WC gives NbP [Fm-3m] (remark: doubtful) a mean Fermi velocity ⟨v_F⟩ of 6.034 10⁵ m/s.
PBE gives Mn2PtPd [Pmmm] (remark: not the ground state; doubtful) a mean Fermi velocity ⟨v_F⟩ of 5.721 10⁵ m/s.
r2SCAN predicts that Heusler FeCo2Ge [Fm-3m] (pressurized to 10 GPa) has a mean Fermi velocity ⟨v_F⟩ of 9.357 10⁵ m/s and a maximum site-projected spin moment of 3.070 Bohr magnetons.
PBE predicts that LiRuCd2 [Fm-3m] (fixed LiRuIn2 cell) has a mean Fermi velocity ⟨v_F⟩ of 4.249 10⁵ m/s, an isotropic shear modulus μ (Hill approximation) of 30.69 GPa, a Young's modulus (Voigt–Reuss–Hill average) of 81.81 GPa, a stiffness matrix element C11 of 97.76 GPa, a stiffness matrix element C12 of 73.40 GPa and a stiffness matrix element C44 of 55.93 GPa.
r²SCAN+SOC predicts that B2 TaRu (remark: doubtful) has a mean Fermi velocity ⟨v_F⟩ of 3.079 10⁵ m/s.
MS2 gives V2ReRu [Fm-3m] (remark: doubtful) a mean Fermi velocity ⟨v_F⟩ of 3.126 10⁵ m/s.
r2SCAN predicts that CuTlO2 [R-3m] has a mean Fermi velocity ⟨v_F⟩ of 1.889 10⁵ m/s.
PBEsol predicts that Ni3Si (trinickel silicide) [Pm-3m] (pressurized to 10 GPa) has a mean Fermi velocity ⟨v_F⟩ of 1.723 10⁵ m/s, an orientationally averaged unscreened plasma frequency of 1.905 eV and a directionally averaged resistivity–mean free path product of 23.63 10⁻¹⁶ Ω m².